DFT results

At the PBEsol level, LiHClBr in Cm shows a V/N of 22.1 Å^3/atom.